First-principles data

hybrid DFT (HSE06) gives ilmenite CdSnO3 in R-3 a computed least direct gap of 2.91 eV, a density of 7.14 g/cm³ and an energy above competing phases of 5 meV/atom. Measurements on it find a band gap of 3.07 eV (ilmenite). Measurements on CdSnO3 (perovskite type, Pnma) find a density of 7.615 g/cm³ (X-ray cell volume).
rev-vdW-DF2 gives ZnSrCl4 in No. 88 a computed least direct gap of 4.33 eV.